Ni$_3$Ta$_4$ (No. 191) by EAM (force field) → lowest optical phonon at the zone centre (negative if imaginary) 70.90 cm⁻¹
TaSi5Ge6 (C222) by PET-OMat-S (machine-learned potential) → lowest optical phonon at the zone centre (negative if imaginary) 66.28 cm⁻¹
Ni2AuSn2 (P3m1) by PET-OMat-S (machine-learned potential) → lowest optical phonon at the zone centre (negative if imaginary) 59.81 cm⁻¹
Ni$_7$PtCoFe$_3$ (No. 25) by PET-OMat-S (machine-learned potential) → lowest optical phonon at the zone centre (negative if imaginary) 96.29 cm⁻¹
Sc4AuCu2Ga (R-3m) by PBEsol → lowest optical phonon at the zone centre (negative if imaginary) 57.79 cm⁻¹
ScLuC$_3$N$_6$ (No. 8) by PET-OMat-S (machine-learned potential) → lowest optical phonon at the zone centre (negative if imaginary) 111.2 cm⁻¹
PtLaSn$_2$ (No. 63) by PBEsol → lowest optical phonon at the zone centre (negative if imaginary) 49.21 cm⁻¹
AgLiSO$_4$ (No. 82) by PBEsol → lowest optical phonon at the zone centre (negative if imaginary) 85.29 cm⁻¹, mean electronic relative permittivity 2.670, long-wavelength refractive index (mean over directions) 1.634, birefringence (extraordinary less ordinary index) 0.018
Ru$_2$Nb (No. 194) by SevenNet-l3i5 (machine-learned potential) → lowest optical phonon at the zone centre (negative if imaginary) -92.81 cm⁻¹
C$_{20}$H$_{20}$F$_6$O$_4$PS$_{12}$ (No. 2), at 1 GPa by r²SCAN+D3(BJ) → lowest optical phonon at the zone centre (negative if imaginary) 38.81 cm⁻¹
Pd$_2$MoTi$_3$ (No. 164) by MACE-MPA-0 (machine-learned potential) → lowest optical phonon at the zone centre (negative if imaginary) 53.94 cm⁻¹
Bi$_2$PdZr$_6$ (No. 189) by r2SCAN → lowest optical phonon at the zone centre (negative if imaginary) 82.56 cm⁻¹
Sc4InC2Pb (P-6m2) by PET-OMAD-S (machine-learned potential) → lowest optical phonon at the zone centre (negative if imaginary) 36.75 cm⁻¹
Al$_8$Ni$_2$Rh$_4$PtIr (No. 44) by PET-OMat-S (machine-learned potential) → lowest optical phonon at the zone centre (negative if imaginary) 85.06 cm⁻¹
Ta5Zr2 (I4/mmm) by PET-OMAD-S (machine-learned potential) → lowest optical phonon at the zone centre (negative if imaginary) 45.43 cm⁻¹
IrCu$_3$Nb$_2$ (No. 194) by MACE-MPA-0 (machine-learned potential) → lowest optical phonon at the zone centre (negative if imaginary) 32.30 cm⁻¹
V$_4$CrMo (Cmmm) by PET-OMat-S (machine-learned potential) → lowest optical phonon at the zone centre (negative if imaginary) 152.6 cm⁻¹
NaAc2RuSe6 (Fm-3m) by PBEsol (remark: not the ground state) → lowest optical phonon at the zone centre (negative if imaginary) -80.03 cm⁻¹
TiPt6Sn (P4/mmm) by PBEsol → lowest optical phonon at the zone centre (negative if imaginary) 65.15 cm⁻¹
CH$_7$Al$_3$O (No. 2) by rVV10 → lowest optical phonon at the zone centre (negative if imaginary) 53.54 cm⁻¹
NpNa$_5$O$_6$ (No. 12), +1.5% biaxial strain in the (100) plane by r2SCAN → lowest optical phonon at the zone centre (negative if imaginary) 51.03 cm⁻¹, mean electronic relative permittivity 3.184, long-wavelength refractive index (mean over directions) 1.784
FeNiHf2O6 (R3) by SevenNet-0 (machine-learned potential) → lowest optical phonon at the zone centre (negative if imaginary) 98.66 cm⁻¹
Sn2CdS3 (I4/mmm) by rVV10 → lowest optical phonon at the zone centre (negative if imaginary) -50.91 cm⁻¹
Pd2GaPb3 (Fmm2) by PET-OMAD-S (machine-learned potential) → lowest optical phonon at the zone centre (negative if imaginary) 29.56 cm⁻¹
Zr$_2$HfN$_2$ (No. 71) by PBEsol → lowest optical phonon at the zone centre (negative if imaginary) 131.7 cm⁻¹
Na$_2$GeI$_4$ (No. 139) by PET-OMAD-S (machine-learned potential) → lowest optical phonon at the zone centre (negative if imaginary) -61.04 cm⁻¹
Au$_2$V (No. 191) by MACE-MPA-0 (machine-learned potential) (remark: not the ground state) → lowest optical phonon at the zone centre (negative if imaginary) -34.69 cm⁻¹
MnTl$_2$F$_6$ (No. 164) by CHGNet 0.3.0 (machine-learned potential) → lowest optical phonon at the zone centre (negative if imaginary) -79.50 cm⁻¹
Au$_3$Ag$_2$Pd$_4$ (No. 71) by PET-MAD-S 1.6 (machine-learned potential) → lowest optical phonon at the zone centre (negative if imaginary) 84.06 cm⁻¹
Al$_4$TlRh$_5$ (No. 123) by PET-OMat-S (machine-learned potential) → lowest optical phonon at the zone centre (negative if imaginary) 45.02 cm⁻¹
CoNi12Au3 (P4/mmm) by PBEsol → lowest optical phonon at the zone centre (negative if imaginary) 66.01 cm⁻¹
TiW$_3$C$_2$Ge$_2$ (No. 156) by PET-MAD-S 1.6 (machine-learned potential) → lowest optical phonon at the zone centre (negative if imaginary) 58.63 cm⁻¹